DFT results

monoclinic indium germanate, Cr on the Ge site, 1 in every 8 substituted; HSE06 hybrid DFT (remark: doubtful: it includes the strain energy of another functional's geometry); substitution energy E_sub -0.34 eV
(010) Cu₂SbTe₃ surface in Cc, 14.7 Å thick film; DFT (PBEsol); average DOS within approximately ±0.2 eV of the Fermi level 0.486 states/eV per atom
MnNi5, (10-10) film, about 7 Å thick ({11-20} on the underlying hexagonal axes); HSE06 hybrid DFT; average DOS within approximately ±0.2 eV of the Fermi level 0.279 states/eV per atom; spin polarisation near the Fermi level -23.93 %; highest spin moment of any atom 3.934 Bohr magnetons
Ta₂VNi₆Zn₃ in Cmmm; PET-OMat-S (machine-learned potential); mean atomic volume 12.8 Å^3/atom
L12 NbRu₃, Cr on the Nb site, 1 in every 8 substituted; r2SCAN meta-GGA; lattice parameter a 3.857 angstrom; average bond length at the dopant site (12 nearest neighbors) 2.648 angstrom; change in cell volume per atom -1.113 %
SbSe2 in P-3m1, sheet, 3 layers; DFT-LDA; theoretical electronic band gap 0.00 eV
Sn₂Ge₂SeSTe₂ in Pm; r2SCAN+rVV10; mean atomic volume 27.2 Å^3/atom
Ce₄Pd₈CuPtGa₆ in I-42m; PET-OMat-S (machine-learned potential); enthalpy of formation -0.71 eV per atom
LaCu₂P₂ in P4/nmm; DFT (PBEsol); lowest zone-centre optic mode frequency (negative when imaginary) 57.73 cm-1
(100) ordered BaS₀.₂Se₀.₈ surface in Immm, 9.2 Å thick film; LAK; IP 4.19 eV
NaTi₅Se₈ in C2/m, neutral vacant Se site (site 4 of 4), 28-site supercell; DFT (PBEsol); average DOS within approximately ±0.4 eV of the Fermi level 0.699 states/eV per atom
Li₄CaSb₂ in R-3m; PET-MAD-S 1.6 (machine-learned potential); G_VRH 26.25 GPa; Young's modulus (Voigt–Reuss–Hill average) 61.50 GPa; c11 78.91 GPa; c12 11.94 GPa; c13 9.81 GPa; c33 62.09 GPa
ScZrTe in P4/nmm, W on the Sc site, 1 in every 8 substituted; HISS; average DOS within approximately ±0.4 eV of the Fermi level 0.500 states/eV per atom
Hf3TiS5Se3, neutral Se vacancy (site 3 of 3) in a sheet, 36-atom cell, from the pure elements; PET-OMat-S (machine-learned potential); ΔE_f 2.33 eV
Ba2MgBi2 in Cmc21, (100) surface, 5.0 Å film; HSEsol; IP 3.04 eV
Nb₂MoZn in P4/mmm, Cu on the Zn site, 10% Cu substitution; BEEF-vdW; average DOS within approximately ±0.4 eV of the Fermi level 0.608 states/eV per atom